First-principles data

Crystal  Space group  Method  Result
orthorhombic Cu₂Ga₃Ti  Cmmm  r²SCAN  unscreened Drude plasma energy 5.33 eV; minimum unscreened plasma energy over polarizations 3.55 eV; position of the lowest plasmon resonance 15.41 eV; solar absorptivity of the opaque material 42 %; visible light transmittance of a 10 nm film 20 %; hyperbolic window width 0.00 eV
rhombohedral BaGaPdSr  R3m  r2SCAN+rVV10  unscreened Drude plasma energy 3.30 eV; minimum unscreened plasma energy over polarizations 2.78 eV; position of the lowest plasmon resonance 6.38 eV; quasi-static Q_LSPR (−ε_1/ε_2) at 633 nm 0.77; solar absorptivity of the opaque material 40 %; visible light transmittance of a 10 nm film 51 %
Fe4Pt5Cu  P4/mmm  r²SCAN  unscreened Drude plasma energy 6.53 eV; minimum unscreened plasma energy over polarizations 5.63 eV; position of the lowest plasmon resonance 23.23 eV; solar absorptivity of the opaque material 36 %; visible light transmittance of a 10 nm film 16 %; hyperbolic window width 0.00 eV
orthorhombic Ge₄Rh₄Y₃  Immm  r²SCAN  unscreened Drude plasma energy 3.12 eV; minimum unscreened plasma energy over polarizations 2.28 eV; position of the lowest plasmon resonance 16.94 eV; quasi-static Q_LSPR (−ε_1/ε_2) at 633 nm 0.04; solar absorptivity of the opaque material 46 %; visible light transmittance of a 10 nm film 30 %